At the r2SCAN+rVV10 with HSE06 band edges level, a vanadium dopant on a Te site in Te2SO7 (Pmn21) (under the most favorable growth conditions for the defect) (remark: further charges may be stable) shows an energy of defect formation with the Fermi level at the gap centre of 1.06 eV. According to r2SCAN+rVV10 with HSE06 band edges, the point defect Mn_{Cd} in HgCd2Te3 (Cmc21) (under the most favorable growth conditions for the defect) has an energy of defect formation with the Fermi level at the gap centre of 0.06 eV. According to r2SCAN with HSE06 band edges, the point defect F_{O} in Ba2AlNbO6 (Fm-3m) (under the most favorable growth conditions for the defect) (remark: further charges may be stable) has an energy of defect formation with the Fermi level at the gap centre of -0.39 eV. At the r2SCAN with HSE06 band edges level, the point defect Co_{Ta} in M-type YTaO4 (under the most favorable growth conditions for the defect) shows an energy of defect formation with the Fermi level at the gap centre of 0.85 eV. According to r2SCAN with HSE06 band edges, the point defect Sb_{Ge} in Ag2GeO3 (P212121) (host decomposition products as atomic reservoirs) has an energy of defect formation with the Fermi level at the gap centre of 1.55 eV. At the r2SCAN with HSE06 band edges level, the point defect Li_{Mg} in corundum-type Mg4Ta2O9 (P-3c1) (defect at 4d (1/3, 2/3, 0.31), optimal synthesis conditions for its formation) shows an energy of defect formation with the Fermi level at the gap centre of 0.11 eV. According to r2SCAN with HSE06 band edges, the point defect Mg_{i} in modified spinel Mg2SiO4 (under the most favorable growth conditions for the defect) (remark: further charges may be stable) has an energy of defect formation with the Fermi level at the gap centre of 2.83 eV. According to r2SCAN with HSE06 band edges, the point defect C_{N} in ThNF (R-3m) (under the most favorable growth conditions for the defect) has an energy of defect formation with the Fermi level at the gap centre of 0.83 eV.